Computed values

MeOH adsorbed on α-cristobalite SiO2(101) with 2.4 OSiMe3 and 2.4 OH per nm², molecular adsorption, coverage 0.61 nm⁻² by RPA+rSE@PBEsol//r2SCAN+rVV10 (remark: not checked against measurements; one of several forms of this termination) -> E_ad (negative values indicate attraction to the surface) -0.74 eV